Simulation summary

ScAl₃N₄ (space group #8), Cd interstitial defect / r2SCAN meta-GGA / volume that one added Cd atom takes up 26.3 Å³ / change of the cell's net moment with one Cd atom added 0.00 μB